When a Zn atom (bonded to 4 O and 1 H; to 4 O without the defect; 1.86 Å from the defect) at an O vacancy holding two H (charge +2; as one H on metal and a hydroxyl; the missing O was bonded to 2 In and 1 Zn; nearest metals Zn at 1.9 Å, In at 2.0 Å, In at 2.3 Å, In at 3.2 Å and In at 3.4 Å) in a-In-Zn-O (cation ratio In:Zn = 1:1) is calculated with r2SCAN meta-GGA (remark: not checked against measurements; a learned potential made the glass; without the cell's charged background, about 0.2 eV higher per unit of positive charge; with the core hole its sign may differ), the Zn 1s binding energy shift in the initial-state approximation, relative to the Zn mean in the pristine film is 0.69 eV and the initial-state Zn 1s core-level shift (CLS) from the same atom's binding energy in the pristine structure is 0.60 eV.
We ran HSE06 hybrid DFT on H at an interstitial site adjacent to a vacancy on the In sublattice in IGZO (InGaZnO4) in P2/m (Ga and Zn ordered in rows, charge -1, spin 1/2, on the In site with 6 O at a mean 2.19 Å, about Cs symmetry, nucleus: Ga with 5 O at 1.87 to 2.17 Å, 4.8 Å from the atom with the most spin, mean of 2 alike) and found that its nuclear quadrupole coupling constant (NQCC) of gallium-69 is 8.68 MHz, its asymmetry of the EFG tensor is 0.71 and its spin density integrated over the atom's Voronoi cell is 0.000 electrons.